First-principles data

tetragonal SnNi5Sb (P4/mmm) / PBEsol / lowest zone-center optical phonon frequency (negative if imaginary) 105.5 cm^-1 / basal-plane ρ_e-ph at room temperature 17.69 micro-ohm cm / 300 K lattice-scattering resistivity along c 11.64 micro-ohm cm / electron-phonon coupling constant λ 0.208 / conduction-electron mean free path at room temperature 9.163 nm
monoclinic HgZn2CdSeTe3 (Cm), ε_biax = +1% in the (001) plane / HSE06 / lowest zone-center optical phonon frequency (negative if imaginary) 27.96 cm^-1
rhombohedral ZnMg3Se4 (R-3m) / PET-OMat-S (machine-learned potential) / lowest zone-center optical phonon frequency (negative if imaginary) 37.30 cm^-1
tetragonal ZnTiZr4 (P4/mmm) / MACE-MPA-0 (machine-learned potential) (remark: doubtful: it relaxed to a cell whose proportions differ from the given one's by over 8%) / lowest zone-center optical phonon frequency (negative if imaginary) 77.35 cm^-1
cubic CrGe4 (Im-3m) / LDA / lowest zone-center optical phonon frequency (negative if imaginary) -34.86 cm^-1
tetragonal B7N4Sb3 (I-4m2) / PBEsol / lowest zone-center optical phonon frequency (negative if imaginary) -35.49 cm^-1
B2 AlPd (Pm-3m), [110], [001] shear strain component = +3.38% / r2SCAN / lowest zone-center optical phonon frequency (negative if imaginary) 216.3 cm^-1
monoclinic IrFe5 (C2/m) / r2SCAN / lowest zone-center optical phonon frequency (negative if imaginary) 138.2 cm^-1